TaS2/1L SnSe junction by r2SCAN+rVV10 with HSE06 band edges (remark: this method failed a lab check: a barrier's change between two contacts, against spectra) => Schottky barrier to the conduction band 1.55 eV, Schottky barrier to the valence band -0.00712 eV
ordered Ni3Sn0.5Si0.5 (P4/mmm) by r2SCAN+rVV10 => work of adhesion to Cu(111) (r2SCAN+rVV10) 3.65 J m⁻², interface energy with Cu(111) (r2SCAN+rVV10) 0.28 J m⁻², r2SCAN+rVV10 wetting ratio with Cu(111) 0.981